[MVS] GdPdSn (P6̄2m, no. 189), same cell size and shape as GdPdAl: near-Fermi-level density of states (DOS, window half-width ≈ 0.2 eV) = 0.305 states/eV per atom, near-E_F spin polarization = 14.90 %, highest spin magnetic moment among all atomic sites = 6.856 μ_B
[r²SCAN] Pu₂Pt₂In (P4/mbm, no. 127) (remark: not the ground state): net magnetization = 2.0 μB per atom
[MS-PBEl] Al₈C₂S₇O (Cm, no. 8), +1.5% biaxial strain parallel to (010) (remark: doubtful): directional harmonic mean hole mass ⟨1/m_h*⟩⁻¹ = 0.898 m₀
[AM05] YZrN2 (P4/mmm): Debye temperature from elastic wave velocities = 678.0 K
[PBEsol] BeAg₂PbTe₄ (Ama2, no. 40): formation energy per atom = -0.1 eV atom⁻¹
[TM] FeIr₃ (I4/mmm, no. 139): average volume per atom = 14 Å³/atom
[mBJ] MgSc2SiN4 (I-42m): computed minimum vertical band gap = 4.161 eV
[PET-OMAD-S (machine-learned potential)] LaPt₂Ga₂ (P4/nmm, no. 129): bulk elastic modulus = 121 GPa